Crystal, Symmetry, Method, AMSET-calculated electron mobility μe at 900 K [cm²/Vs], "(S²σ)_max (n-type, T = 900 K, AMSET) [μW/(cm K²)]", Seebeck coefficient calculated with AMSET at 900 K and an electron concentration of 10¹⁹ cm⁻³ [μV K⁻¹], Maximum n-type thermoelectric figure of merit at 900 K for an assumed κL, Electron drift mobility along the second-best axis at T = 900 K from AMSET [cm²/Vs], Polar optical phonon scattering rate of electrons in the pure crystal at 900 K [per ps]
BaCu2SnSe4, Ama2, "AMSET without the carriers' screening of phonons (r²SCAN's bands fitted to HSE06's, with spin-orbit coupling)", 16, 6.1, -365, 0.46, 16, 168.8